DFT results

Ti2MoC2 (titanium molybdenum carbide) in No. 12
functional: DFT (r2SCAN)
volumetric mass density: 6.06 g cm⁻³
decomposition energy (negative if stable): 126 meV atom⁻¹
energy of cohesion: 6.70 eV/atom
Fermi-level density of states: 0.51 per eV per atom

tetragonal CaTiO3 in No. 140
functional: r2SCAN+rVV10
volumetric mass density: 4.07 g cm⁻³
decomposition energy (negative if stable): 18 meV atom⁻¹
energy of cohesion: 6.63 eV/atom
experimental value: CaTiO3 (Pnma): density 4.1 g/cm³ (293 K)

Cr-Ni-Cu compound CrNi6Cu in No. 123
functional: DFT (r2SCAN)
volumetric mass density: 8.98 g cm⁻³
decomposition energy (negative if stable): 31 meV atom⁻¹
energy of cohesion: 4.38 eV/atom
Fermi-level density of states: 0.90 per eV per atom

B20 FeSi, spin polarisation off
functional: DFT (r2SCAN)
volumetric mass density: 6.53 g cm⁻³
energy of cohesion: 4.94 eV/atom
experimental value: FeSi (P213): density 6.1 g/cm³